First-principles data

Crystal	Symmetry	Theory	Energy of mixing from Sr2TiO4 and Sr2HfO4 in the I4/mmm structure [meV/atom]
Sr4HfTiO8	Cmmm	GGA-PBEsol	4.738